{"formula": "aqueous Ge-Sn oxidation by CH3CO3H (GeSn cluster model: Ge(OH)3-SnH3)", "case": "3 additional explicit water molecules, 1 M etchant, stepwise oxidation", "xc": "LC-ωPBE-D3(BJ)/SMD//B3LYP-D4", "remark": "this method missed its lab check", "G_rel of the reactant complex (RC) at 25 °C, with the infinitely separated reactants set to zero [kJ/mol]": 19.9, "Gibbs energy of the first transition state relative to the separated reactants (Sn-O forms and Ge-Sn breaks, 25 °C) [kJ/mol]": 111.1, "Gibbs energy of the reaction intermediate referenced to the infinitely separated reactants (after bond scission, with no group in its place, 25 °C) [kJ/mol]": 91.9, "Gibbs energy of the second transition state relative to the separated reactants (Ge-O forms, O-O breaks and H transfer, 25 °C) [kJ/mol]": 133.2, "Gibbs free energy change from the separated reactants to the product complex at 25 °C [kJ/mol]": -353.8}
{"formula": "tetragonal MoSi2 (moly disilicide)", "sg": "I4/mmm, No. 139", "case": "C11b structure, (110)[1-11] shear, all other stress components relaxed", "xc": "DFT (r2SCAN)", "strain perpendicular to the slip plane at a shear strain of 1.4% [%]": 0.0, "strain perpendicular to the slip plane at a shear strain of 3.5% [%]": 0.1, "strain perpendicular to the slip plane at a shear strain of 7% [%]": 0.4, "strain perpendicular to the slip plane at a shear strain of 10.5% [%]": 0.8, "strain perpendicular to the slip plane at a shear strain of 14% [%]": 1.4, "strain perpendicular to the slip plane at a shear strain of 17.5% [%]": 2.1}
{"formula": "SiH2I2/wz-ZnO(10-10), hydroxylated (terminal OH: 3.0 nm⁻², bridging OH: 3.0 nm⁻², H2O: 3.0 nm⁻²)", "case": "coverage 0.75 per nm², reacted: split into SiOH3I (with OH from the surface, unbound) and I (on Zn), 1 I-Si bond opened", "xc": "ωB97M-V//r2SCAN+rVV10", "remark": "not checked against measurements; other products may be lower", "reaction energy for chemisorption from the gas, with reaction at the surface (negative = exothermic) [eV]": -2.06}
{"formula": "Ge(100)-(2×1):H,OH (one of each per dimer, OH at the same end of every dimer in a row)", "case": "band of the antisymmetric C-H stretch of CH3 bonded to N (the highest in wavenumber of 3 such; one mode per cell) at the reacting site after the step O-H* + Hf(NEtMe)4 → O-Hf(NEtMe)3* + HNEtMe, 1.3 nm² supercell", "xc": "r2SCAN+rVV10", "remark": "the product may have lower forms", "harmonic normal-mode frequency [cm-1]": 3094, "ν_anh (Morse estimate) [cm-1]": 2958, "harmonic wavenumber ν̃ of the deuterated analogue (D instead of H) [cm-1]": 2288}